β-Si3N4 in P63/m, #176, vacancy on Si's site, net charge -4 e by PBEsol (partly with r2SCAN force constants) + T-matrix (remark: not checked against measurements; the defect's scattering is probably a little low; a weak resonance can come from the cell's size; this method makes the pure crystal's conductivity far too high; a lower structure may have been missed; this charge state may not be the stable one) → resonance frequency for phonon scattering 4.7 THz
InAs, P replacing As, electrically neutral by HSE06 (partly with r2SCAN force constants) + T-matrix (remark: not checked against measurements) → resonance frequency for phonon scattering 2.4 THz